1. HfZrO4 (Pc), complex formed by a substitutional Mg impurity at the Hf site and the H interstitial, net spin 1 μB at charge -2 and 0 μB at charge -3: DD-r2SCAN + one-dimensional multiphonon theory with HSE06 coupling (remark: one charge is never the lowest (negative U); a lower electronic state was found; the pair isn't bound at some charges; one vibration describes it poorly; the carrier moves to other atoms on the way, and a lower barrier may exist; the carrier changes its orbital on the way; the host also self-traps holes; other routes probably dominate; such values missed their lab check badly, and real capture can be far faster) hole capture cross section by direct multiphonon emission at room temperature for the defect in charge state -3 1.7e-18 cm²
2. diamond-cubic Ge (Fd-3m), P on Ge's site next to S on Ge's site, at the measured lattice, charge +1, atom: S with 3 Ge at 2.37 Å, part of the defect: HSE06 ΔSCF on r2SCAN geometries (remark: such values missed their lab check, which had only other elements; one k-point can split like atoms by about 0.3 eV) S 2p core-level shift with respect to S_Ge in the 0 charge state 0.25 eV
3. amorphous SiO2 with 1.4 free OH per nm², reaction Si(tfac)4* + 4 H* (on O) → Si vacancy holding 4 H + Si(tfac)4(g) (tfac = trifluoroacetylacetonate) at a top Si atom (originally bonded to 4 O), 1.45 nm² cell: RPBE//r2SCAN+rVV10 (remark: not checked against measurements; a state may be metastable; another Si also takes a fifth neighbour, which the equation doesn't show; crowded by its periodic images; one patch of a glass that a learned potential made; the site is in a strained three-membered ring; the surface is metastable, as it has a lower form) energy to desorb the etch product 0.14 eV
4. the reaction AlH2I* → AlH2* + I* on Al-terminated D023-ZrAl3(110): optB88-vdW//rev-vdW-DF2 (remark: this method puts whole depositions too far uphill) ΔE_rxn (species adsorbed separately) 0.07 eV